According to binary-encounter-Bethe (BEB) theory on G0W0 levels//ωB97X-D3(BJ), gaseous Se(iPr) (name: isopropylselenium) (remark: not checked against measurements) has a total electron-impact ionization cross section Q_ion(10 eV) of 0.334 Å², a total electron-impact ionization cross section Q_ion(12 eV) of 1.11 Å², a total electron-impact ionization cross section Q_ion(15 eV) of 2.69 Å², a total electron-impact ionization cross section Q_ion(20 eV) of 5.77 Å², a total electron-impact ionization cross section Q_ion(30 eV) of 10.0 Å² and a total electron-impact ionization cross section Q_ion(50 eV) of 13.0 Å².
At the harmonic transition-state theory on r2SCAN+rVV10//rev-vdW-DF2 level, the cleavage of O3* into O2* and O* on the (10-15) face of ruthenium predosed with 2.4 Me-amd per square nanometre (1.69 nm² cell, Me-amd: N,N'-dimethylacetamidinate) (remark: the same calculation in rev-vdW-DF2 missed its lab check on clean surfaces' barriers; an adsorbed state may be short-lived; it may split as it lands; no saddle, as the path falls straight to the products; may be too fast, as any rise to the separated fragments isn't counted; a reactant or product has no intact minimum) shows a lg(k_rev/s⁻¹) at 300 °C, site-normalised, unit coverages of -16.1.
According to DD-PBE0 on HSE06 geometries, P_Si–P_Si in zircon-type ZrSiO4 (charge +1, spin 1/2, about Cs symmetry, nucleus: P with 4 O at 1.52 to 1.55 Å, part of the defect, 3.7 Å from the atom with the most spin) (remark: this charge is never the stable one; the isotropic part lacks core polarization) has an isotropic component of the phosphorus-31 hyperfine tensor of 1.37 MHz and an anisotropic part of the ³¹P hyperfine tensor, (A∥ − a_iso)/2 of 2.53 MHz.
According to LAK on r2SCAN geometries, an O atom (bonded to 3 Ga at 1.86 to 1.91 Å) in amorphous Ga2O3 (defect-free, quenched sample 7) (remark: such values missed their lab check; a learned potential made the glass) has a C_Q(¹⁷O) of 7.08 MHz.
At the rev-vdW-DF2 level, solid C3H12BN (SMILES [BH3-][NH2+]CCC) (P21/c molecular crystal with 4 formula units in the primitive unit cell) shows a dens. of 0.872 g/cm^3, a unique-axis length of 8.514 angstrom and a lowest optical phonon frequency ω_opt(Γ) of 29 cm-1.
According to PBE0-D3(BJ)//ωB97X-D3(BJ), the gas-phase protolysis HfH2F2 + H2 → HfH3F + HF (remark: the same calculation in ωB97M-V missed its lab check on transition metals' reaction enthalpies) has a ΔH_rxn at 298 K of 226.2 kJ/mol.
At the rev-vdW-DF2 level, Ru(CH3C(O)CHC(CH2)O)(acac)2 adsorbed on Al/Ru-terminated RuAl(110) (acac: acetylacetonate) shows a r_max(Ru–O), adsorbate-internal bonds of 2.08 angstrom and a r_max(C–O), adsorbate-internal bonds of 1.40 angstrom.
At the harmonic transition-state theory on RPBE//rev-vdW-DF2 level, the reaction Rh(EtCp)(chd)* → Rh(cyclo[CH2CHCHCHCHCH])(EtCp)* + H* on Rh(111) precovered with 5.7 NH per nm² (1.57 nm² cell, chd: 1,3-cyclohexadiene) (remark: may be too fast, as any rise to the separated fragments isn't counted; the reactant is unbound in this method, so this means little) shows a log10(k1/s⁻¹), forward step, T = 200 °C of -1.1, a log10(k1/s⁻¹), forward step, T = 300 °C of 1.4 and a log10(k1/s⁻¹), forward step, T = 400 °C of 3.2.
At the PBE0-D3(BJ)//ωB97X-D3(BJ) level, the product complex (PC) for the abstraction RuCl4(g) + CH3(g) → RuCl3(g) + CH3Cl(g) (multiplicity: doublet) (remark: not checked against measurements; a ground state's spin is unsure) shows an enthalpy at 298 K with respect to the infinitely separated reactants of -127.7 kJ/mol.
According to HSE, Al_C–Va_C in cubic diamond (C) (charge -2, spin 1/2, about C2h symmetry, nucleus: Al with 6 C at 2.00 to 2.02 Å, part of the defect, 2.02 Å from the atom with the most spin) (remark: the isotropic part lacks core polarization) has a smallest-magnitude principal value of the ²⁷Al hyperfine tensor of -71.5 MHz, an intermediate-magnitude principal component of A(²⁷Al) of -75.3 MHz and a ²⁷Al principal hyperfine constant Aii (largest in magnitude) of -78.6 MHz.
At the DFT-LDA level, layered hexagonal (held flat) AlN with Ca on 16.7% of the cation sites and Zr on 16.7% of the cation sites (clamped to the wurtzite phase's (0001) plane at +2% biaxial strain, one quasi-random Al32Ca8Zr8N48 cell) (remark: not checked against measurements) shows a total energy relative to the wurtzite-structure film of 153.5 meV per formula unit.
According to LAK with a full core hole on r2SCAN geometries, an O atom (neighbours Ga at 1.95 Å (which has 4 O), Ga at 1.95 Å (4 O), In at 2.25 Å (5 O), Zn at 2.32 Å (4 O); 1.58 Å from the defect) at an O vacancy (charge +2; the missing O was bonded to 1 In, 1 Ga and 1 Zn; nearest metals Ga at 1.9 Å, Zn at 2.1 Å, In at 3.0 Å, In at 3.1 Å and In at 3.4 Å) in amorphous In-Ga-Zn-O (In:Ga:Zn = 1:2:1) (remark: such values missed their lab check; a learned potential made the glass; the structure isn't a minimum in HSE06; includes a lasting rearrangement of the glass) has a ΔE_onset (O K-edge XAS, relative to the same atom without the defect) of 0.27 eV and a shift of the intensity-weighted mean energy of the O K-edge absorption vs. the same atom with the defect absent of -0.37 eV.
At the r2SCAN+rVV10 level, SF6 adsorbed on bare GaAs(110) (coverage 0.74 per nm², intact) (remark: at best metastable, as a reacted form is lower in r2SCAN+rVV10) shows a net QTAIM charge of the adsorbate of -0.05 e and a vacuum level shift upon adsorption of -0.14 eV.
At the HSE06 ΔSCF on r2SCAN+rVV10 geometries level, an N atom (bonded to H, C and Si) of intact adsorbed SiH2(NHtBu)2 on bare Si(100) slab with p(2×2) dimer buckling (adsorbate coverage of 0.42 per nm²) (remark: its lab check passed, but had no case like this; at best metastable, as a reacted form is lower) shows a binding energy Eb of the nitrogen 1s level with respect to the vacuum level of the surface without adsorbates (calibrated to one measured line) of 403.41 eV.
At the r2SCAN+rVV10 on rescaled r2SCAN geometries level, Ar bound to the C vacancy in TiC (space group Fm-3m) (Ar neighbors: 6 Ti + 12 C, incl. vacancy formation energy, μ(Ar) from Ar(g), μ(C) from elemental C) (remark: not checked against measurements) shows a heat of solution without zero-point correction of 6.10 eV and a heat of solution with the ZPE correction calculated in r2SCAN of 6.15 eV.
At the HSE06 on r2SCAN geometries level, an O atom (bonded to 3 In; 3.25 Å from the defect) at interstitial H (charge -1; as a hydroxyl; nearest metals Zn at 2.5 Å, Zn at 2.6 Å, In at 2.7 Å, In at 2.8 Å and In at 2.9 Å) in amorphous In-Zn oxide (In:Zn = 2:1) (remark: such values missed their lab check; a learned potential made the glass; metals trap two of the electrons, and in HSE06 such forms are almost never as stable as charge +1; includes a lasting rearrangement of the glass) shows a C_Q(¹⁷O) of 3.85 MHz.